DFT results

At the r2SCAN on r2SCAN+rVV10 geometries level, a surface Rh atom (bonded to 9 Rh, and to W of the adsorbate; 0.2 Å above the adsorbate-free surface's top heavy atom) beside the adsorbed product of the step WF6 → WF5* + F* on bare Rh(111) surface (surface concentration Γ = 1.01 nm⁻²) (remark: the product may have lower forms) shows a ground-state Bader charge of Rh of -0.32 e and a Bader charge on Rh in the core-hole state, including the charge of the hole of -0.41 e.